When a polar o-phase (Pca21) ZrO$_2$ (111) film with 6 layers of metal ions and vacuum on both sides (polar axis c, with 1 × (OH⁻ added on the positive face and H⁺ added on the negative face), doped with 2 La for Zr and 1 O vacancy per 46 Å² cell, dopants in the middle layers) is calculated with r²SCAN on r²SCAN+rVV10 geometries (remark: not checked against measurements; the doped film is only metastable), the reaction energy for La doping that consumes hexagonal La$_2$O$_3$ and yields monoclinic ZrO$_2$ is 0.378 eV per La.
When the reaction SiH2Cl* → SiHCl* + H* (decomposition of an adsorbed fragment; the group's H moves to a surface Si atom that is two bonds from its site) at the two atoms of one dimer (Si-SiH2Cl and Si-Cl) on otherwise clean Si(001)-2×1, strained by +1.5% in its plane (2.44 nm² cell) is calculated with HSE06-D3(BJ)//r²SCAN+rVV10 (remark: not checked against measurements; a bare dimer is flat rather than buckled in some state; on this stretched face a flat dimer may be lower; the reference surface relaxed to a lower form), the ΔE$_{rxn}$, product at the best site found is -0.83 eV.
When the reaction Co(dmae)* + Cl* + Hdmae(g) → Co(dmae)2* + HCl(g) (dmae = 2-dimethylaminoethoxide) at a top Co atom (originally bonded to 5 Cl) on (10-14) CoCl$_2$ surface (1.49 nm² cell) is calculated with HSE06-D3(BJ)//r²SCAN+rVV10 (remark: not checked against measurements), the reaction energy of ligand uptake is -0.12 eV.
When a surface As atom (bonded to Ga, and to O and Ru of the adsorbate; 1.5 Å above the adsorbate-free surface's top heavy atom) beside intact adsorbed RuO4 on clean (110)-oriented In$_{0.5}$Ga$_{0.5}$As surface (coverage 0.69 per nm²) is calculated with r²SCAN ΔSCF on r²SCAN+rVV10 geometries (remark: its lab check passed, but had no case like this; the alloy is an ordered stand-in; a bond of the surface opens), the initial-state contribution to the substrate-referenced arsenic 3d5/2 binding-energy shift is 1.06 eV.
When B hopping between interstitial positions in Nb$_4$N$_3$ (I4/mmm, tetragonal) (on the way B takes a site of N and pushes that atom out, in the slowest direction, along [001]) is calculated with RPBE + harmonic transition-state theory on rescaled r²SCAN geometries and vibrations (remark: not checked against measurements; a lower path may have been missed), the common logarithm of the diffusion constant in m² s⁻¹ at 100 °C is -65.6, the common logarithm of the diffusion constant in m² s⁻¹ at 400 °C is -38.4, the common logarithm of the diffusion constant in m² s⁻¹ at 800 °C is -25.8, the diffusion activation energy Q (from the slope of the Arrhenius plot at 400 °C) is 4.52 eV and the log10 of the diffusion pre-exponential factor D$_0$ (m²/s) at 400 °C is -4.6.
We ran RPBE//rev-vdW-DF2 on the reaction Ir(Cp)* → Ir(cyclo[CCHCHCHCH])* + H* on Ir(100) (remark: this method puts whole depositions too far uphill; an adsorbate's ring lies on the surface, and has nearly left its metal) and found that its reaction energy for separately adsorbed reactants and products is 0.92 eV.
We ran r²SCAN+rVV10 on r²SCAN geometries on an Ni atom dissolved interstitially in amorphous HfSiO$_4$ (charge 0, mean over cells' lowest sites) (remark: not checked against measurements; a learned potential made the glass) and found that its solution energy with bulk nickel as the reference state is 1.74 eV and its E$_{sol}$ vs. isolated Ni atom is -3.11 eV.
We ran transition-state theory on rev-vdW-DF2//r²SCAN+rVV10 on the reaction O-WCl4* + H2 → O-WHCl3* + HCl (co-reactant's ligand exchange; following O-H* + WCl5 → O-WCl4* + HCl; the grafted W is bonded to one O and one OH of the surface) on α-cristobalite SiO2(101) with 4.9 single silanols per nm² (1.63 nm² cell) (remark: r2SCAN+rVV10 missed its lab check on barriers; the products lie above the transition state) and found that its log10 of the reaction rate per free site in s⁻¹ from the gas at 1 Torr and 100 °C is -9.2, its log10 of the reaction rate per free site in s⁻¹ from the gas at 1 Torr and 200 °C is -6.3, its log10 of the reaction rate per free site in s⁻¹ from the gas at 1 Torr and 300 °C is -4.4 and its log10 of the reaction rate per free site in s⁻¹ from the gas at 1 Torr and 400 °C is -3.0.
We ran PW6B95-D3(BJ)//ωB97X-D3(BJ) on the gas-phase protolysis Pt(CH3)(cod)Cl + HCl → Pt(cod)Cl2 + CH4 (cod: 1,5-cyclooctadiene) (remark: the same calculation in ωB97M-V missed its lab check on transition metals' reaction enthalpies) and found that its Δ$_r$H(298 K) is -94.0 kJ/mol.
We ran RPBE on P diffusion along the (20-21)[1-210] symmetric tilt grain boundary in hcp Ru (remark: the same calculation in r2SCAN missed its lab check) and found that its vacancy-mediated migration barrier of substitutional P on Ru sites along [1-210], as an P–vacancy pair is 1.22 eV, its vacancy-mediated migration barrier of substitutional P on Ru sites along [10-1-4], as an P–vacancy pair is 2.68 eV, its P interstitial(cy) migration barrier along [1-210] is 1.15 eV and its P interstitial(cy) migration barrier along [10-1-4] is 3.41 eV.
We ran LDA on a perovskite (BaTiO$_3$)_8 cell with 1 H inserted interstitially and Y occupying 1 of the Ti positions (lowest arrangement found, stress-free, space group P1, pseudocubic axes a ≤ b ≤ c) (remark: not checked against measurements; includes local shifts around the defects) and found that its average polar displacement of Ti along a is 0.001 Å, its mean polar off-centring of titanium along the b axis is 0.100 Å and its average polar shift of Ti in the c direction is 0.153 Å.
When the second transition state in the aqueous cleavage of the Ge-O bond of Ge(OH)3-OSiH3 (a cluster model of SiGe's oxide) by H3PO4 (no further explicit waters, etchant at 1 mol/L, associative path; at this point: Ge-O breaks) is calculated with ωB97M-V/SMD//B3LYP-D4, the Ge-O Wiberg bond order (bond to the leaving group) is 0.10, the intrinsic atomic orbital partial charge on the central germanium atom is 1.79 e and the charge of the departing O atom in the intrinsic atomic orbital basis is -0.87 e.
We ran r2SCAN on an O atom (bonded to 1 In, 1 Ga and 1 Zn; 3.13 Å from the defect) at interstitial H (charge -1; as H on metal; nearest metals Zn at 1.7 Å, In at 2.0 Å, In at 2.8 Å, Zn at 3.1 Å and Ga at 3.4 Å) in amorphous In-Ga-Zn oxide (In:Ga:Zn = 1:1:2) (remark: such values missed their lab check; a learned potential made the glass; usually not the lowest form at this charge) and found that its C_Q (e²qQ/h) of ¹⁷O is 5.27 MHz and its asymmetry η$_Q$ of the quadrupole coupling tensor is 0.76.
We ran PBE0-D3(BJ) on r²SCAN+rVV10 geometries on one HF molecule in amorphous Si$_{44}$O$_{66}$ (SiOₓ, x = 1.5) (at one cell's bottleneck, in a ring of 7 Si and 5 O atoms, centred 2.05 Å from the nearest atom of the undisturbed glass, closest contact H to O 1.43 Å) (remark: not checked against measurements; the glass is a bond-switching model) and found that its percolation barrier for permeation through the glass, measured from the free gas is 0.32 eV and its overall diffusion barrier along the optimal minimum-energy path (MEP) through the glass, referenced to the lowest-energy site is 0.76 eV.
When As hopping between interstitial positions in zircon (ZrSiO$_4$) (path: the lowest for long-range travel along one line, charge +3) is calculated with HSE06 (remark: a rival form or path lies close; not checked against measurements), the activation volume for migration (positive when the barrier increases with pressure) is -0.2 Å3, the strain derivative of the migration barrier for biaxial strain in the (001) plane (tensile positive) is 37 meV/% and the change in migration barrier per unit tensile strain, uniaxial stress along [100] is 18 meV/%.
We ran r2SCAN on a Ga atom (bonded to 4 O; to 5 O without the defect; 1.91 Å from the defect) at an O vacancy (charge 0; the missing O was bonded to 1 Ga and 3 Zn; nearest metals Zn at 1.5 Å, Zn at 1.6 Å, Zn at 1.9 Å, Ga at 1.9 Å and Zn at 3.7 Å) in amorphous Ga-Zn oxide (Ga:Zn = 1:1) (remark: not checked against measurements; a learned potential made the glass; with the core hole its sign may differ) and found that its Ga 1s XPS binding energy shift (initial-state approximation) referenced to the mean of all Ga sites in the defect-free film is 0.23 eV and its initial-state gallium 1s core-electron binding energy minus that of the same atom without the defect is 0.52 eV.